Simulation summary

Compound	Space group	Case	Theory	Remark	Result
gaseous ReCl	-	name: rhenium monochloride	binary-encounter-Bethe (BEB) theory on Hartree-Fock orbitals with an ωB97M-V threshold	not checked against measurements; its ionization threshold is unsure; Hartree-Fock's electronic state may differ from DFT's; a ground state's spin is unsure	k_ion (Maxwellian electrons, k_BT = 2 eV) 4.8e-16 m³/s; k_ion (Maxwellian electrons, k_BT = 3 eV) 3e-15 m³/s; k_ion (Maxwellian electrons, k_BT = 5 eV) 1.6e-14 m³/s; k_ion (Maxwellian electrons, k_BT = 10 eV) 7e-14 m³/s
model of the native oxide film on cobalt, wurtzite CoO(0001) with bridging OH at a surface density of 5.7 nm⁻²	-	reaction O-H* + Hf(NMe2)4 → O-Hf(NMe2)3* + HNMe2 (Hf(NMe2)4 = tetrakis(dimethylamido)hafnium) at a full inhibitor layer of aniline (bound by aniline + OH* → C6H6N* + H2O; 3.6 per nm²), supercell area 1.40 nm², p_gas = 10 Pa	transition-state theory on optB88-vdW//r2SCAN+rVV10	not checked against measurements; a product has no bond to the surface, and might desorb; a surface atom is drawn up, over an unknown barrier; this method nearly closes the oxide's gap; with estimated vibrations	base-10 logarithm of the reverse rate coefficient in s⁻¹ at 250 °C 2.7
the gas-phase ion-pair formation e⁻ + HfH(vinyl)3 → Hf(vinyl)3⁺ + H⁻ + e⁻	-	-	r2SCAN-D4//ωB97X-D3(BJ)	not checked against measurements	thermodynamic energy threshold E_thr at 0 K 8.22 eV
gas-phase reaction Ir(MeCp)(cod) + H2 → IrH(cod) + MeCpH	-	cod: 1,5-cyclooctadiene	PBE0-D3(BJ)	not checked against measurements	reaction enthalpy at 298 K 233.2 kJ mol⁻¹; molar reaction entropy Δ_rS_m at 298 K and 1 bar 80 J/(mol K)
a-Al2O3 slab with 7.2 surface OH per nm²	-	HfCl4 adsorbed on a full inhibitor layer of bis(dimethylamino)dimethylsilane (bound by SiMe2(NMe2)2 + H* → SiC4H12N* + C2H7N; 1.8 per nm²), supercell area of 1.11 nm²	r2SCAN+rVV10	one patch of a glass that a learned potential made; the slab has a lower form	minimum interatomic distance between Cl of the adsorbed molecule and Al of the substrate surface 2.84 Å; minimum interatomic distance between Hf of the adsorbed molecule and O of the substrate surface 2.11 Å; precursor Hf height relative to the top of the undisturbed layer (highest heavy atom) -1.3 Å; net charge of the adsorbed molecule by Bader charge analysis -0.14 e
isolated neutral Sc–Pb atom pair	-	lowest-energy state found, ratio of the interatomic potential to the unscreened nuclear repulsion	scalar-relativistic r2SCAN	not checked against measurements	screening function φ(0.7 Å) 0.0215; screening function φ(0.8 Å) 0.0149; screening function φ(0.9 Å) 0.0106
amorphous Si3N4 with 4.3 NH2 and 4.3 NH per nm²	-	reaction NH2* + butanal → N=C4H8* + H2O, 1.16 nm² cell, gas at 10 Pa	transition-state theory on ωB97M-V//r2SCAN+rVV10	r2SCAN+rVV10 missed its lab check on sticking probabilities; its edge-sharing tetrahedra may be unusually reactive; one patch of a glass that a learned potential made; the slab has a lower form; with estimated vibrations	log10 k_fwd (k_fwd in s⁻¹, adsorbed reactant) at 250 °C -4.8
aqueous cleavage of the Ge-Ge bond of GeH2(GeH3)-GeH3 (a cluster model of germanium) by HF with H3O⁺	-	3 additional explicit water molecules, 1 M preassociated etchant, direct pathway without adduct formation	ωB97M-V/SMD//B3LYP-D4	this method missed its lab check; the change with temperature is unreliable; ωB97M-V's barriers for Ge and SiGe are far above those from measured etch rates	ΔG‡ at 80 °C (maximum rise in G from the reactants or any prior minimum) 185.5 kJ mol⁻¹; log10 of the Eyring rate constant per bond (s⁻¹) at 80 °C and 1 M preassociated etchant -14.6
adlayer of PtCp on Si-terminated PtSi(011) (axes b < a < c)	-	A = 1.58 nm²	r2SCAN+rVV10//rev-vdW-DF2	not checked against measurements	ΔE_f per adsorbate at 0.6 nm^-2 vs. Pt(s), CH4(g), H2(g), mean 5.54 eV; ΔE_f per adsorbate at 1.9 nm^-2 vs. Pt(s), CH4(g), H2(g), mean 5.56 eV; ΔE_f per adsorbate at 2.5 nm^-2 vs. Pt(s), CH4(g), H2(g), mean 5.60 eV; ΔE_f per adsorbate at 3.2 nm^-2 vs. Pt(s), CH4(g), H2(g), mean 5.65 eV; ΔE_f per adsorbate at 5.1 nm^-2 vs. Pt(s), CH4(g), H2(g), mean 6.23 eV
alpha-Ti	-	Ge–vacancy defect pair (Ge_Ti–V_Ti), lowest-energy state along the hop path	RPBE	a rival form or path lies close; the same calculation in PBEsol missed its lab check	lowest principal elastic dipole moment (positive sign: defect expands the lattice) -9.9 eV; intermediate eigenvalue of the elastic dipole tensor (positive for lattice expansion) -7.4 eV; P_1 (elastic dipole principal values ordered P_1 ≥ P_2 ≥ P_3, positive for dilatation of the crystal) -5.3 eV
the reaction Mo(NH2)Br* → MoBr* + NH2* on Mo/N-terminated β-Mo2N(001)	-	-	harmonic transition-state theory on RPBE//rev-vdW-DF2	the program warned about an electronic state	200 °C forward rate constant, log10(k/s⁻¹) 0.4; 300 °C forward rate constant, log10(k/s⁻¹) 2.6; 400 °C forward rate constant, log10(k/s⁻¹) 4.2; log10 of the reverse rate coefficient in s⁻¹ per surface site at 300 °C, for unit coverages of the reacting species 7.1
h-BN-like bulk AlN (layers kept flat) with 25 cat.% Sc filling consecutive basal planes one at a time	-	Al36Sc12N48 supercell, zero stress	r2SCAN+rVV10	-	mean Bader charge on Sc atoms 1.87 e; mean Bader charge on Al atoms 2.51 e; mean Bader charge on N atoms -2.35 e
Co(CH2CHCH)(CO)3 on Co/Si-terminated CoSi(100) in the presence of preadsorbed CO (3.8 × 10¹⁴ cm⁻²)	-	A = 1.56 nm²	rev-vdW-DF2	this method missed its lab check on clean surfaces	ΔE_form (ref. Co(s), CH4(g), H2O(g), H2(g)) 6.90 eV; E_ads − E_ads(clean surface), positive if weaker -0.07 eV
O2 on the clean rutile TiO2(110) surface	-	undissociated, 0.87 molecules/nm²	ωB97M-V//r2SCAN+rVV10	not checked against measurements; depends on the slab's thickness	E_ads (negative for stable adsorption) -0.26 eV
H⁻ production by DEA to gas-phase CHF2CHF with C2HF3 as the neutral fragment	-	parent molecule: 1,2,2-trifluoroethyl radical	PBE0-D3(BJ)//ωB97X-D3(BJ)	not checked against measurements	thermodynamic energy threshold E_thr at 0 K 1.28 eV
CHCCHCHC* → CHCCH* + CHC* on TaN(10-11) (ε phase, N-term.)	-	-	RPBE//rev-vdW-DF2	the barrier may be far too high, as the path may not begin at the reactant's lowest pose	intrinsic activation energy of the surface step, from the adsorbed reactant 1.44 eV
the gas-phase dissociative ionization e⁻ + Ru(PhEt)(chd) → Ru(PhEt)⁺ + chd + 2 e⁻	-	PhEt: ethylbenzene, chd: 1,3-cyclohexadiene	r2SCAN-D4//ωB97X-D3(BJ)	not checked against measurements	thermodynamic energy threshold E_thr at 0 K 9.85 eV
the reaction CH3CH2OH* → CH2CH2OH* + H* on Ru(0001)	-	-	harmonic transition-state theory on optB88-vdW//rev-vdW-DF2	the same calculation in rev-vdW-DF2 missed its lab check on barriers	200 °C forward rate constant, log10(k/s⁻¹) 5.8; 300 °C forward rate constant, log10(k/s⁻¹) 6.9; 400 °C forward rate constant, log10(k/s⁻¹) 7.7; log10 of the reverse rate coefficient in s⁻¹ per surface site at 300 °C, for unit coverages of the reacting species 6.1; log10 of the reactive sticking probability at 300 °C -2.1
c-Si	-	Ge–Co defect pair (Ge_Si–Co_i), charge +1, spin 1, about C2v symmetry, nucleus: Si with 4 Si at 2.35 to 2.39 Å and 1 Co at 2.42 Å, 2.42 Å from the atom with the most spin, mean of 2 alike	DD-PBE0 on HSE06 geometries	-	net unpaired spin inside the atomic Voronoi polyhedron 0.044 electrons
AlRh	Pm-3m	Ru substituting for Al at the (110) antiphase boundary, fault vector 1/2[1-11], slid laterally off the ideal configuration	RPBE on r2SCAN geometries	not checked against measurements	ΔE_seg (site adjacent to the fault plane, nearest position, negative = segregation favored) -0.542 eV
the L12 Al3Sc(111) / 8.1 H atoms per nm² / L12 Al3Sc(111) junction	-	listed from the bottom up, close-packed rows parallel, the two leads aligned	DFT-PBEsol	the same calculation in r2SCAN missed its lab check; an idealized interface; a lower structure may exist	minimum work of separation 1.66 J m-2
2H-MoSe2	-	substitutional Cl on the Se site	r2SCAN+rVV10 with HSE06 band edges	not converged with the cell's size; a charge may not be stable; this method missed its lab check	E(0/−) - E_VBM 1.34 eV; E_CBM - E(0/−) 0.05 eV
monoclinic (P21/c) HfO2 with Bi on 6.25% of the cation sites and compensating vacancies on 1.56% of the O sites	-	stress-free, one quasi-random Hf30Bi2O63 cell	DFT-r2SCAN	not checked against measurements	tr(ε_∞)/3 4.65
gas-phase reaction cyclo[C(CH2CH3)CH2CH2CH2CH2CH] → cyclo[C(CH2)CH2CH2CH2CH2CH] + CH3	-	-	optB88-vdW//PBE0-D3(BJ)	-	reaction enthalpy at 298 K 295.0 kJ mol⁻¹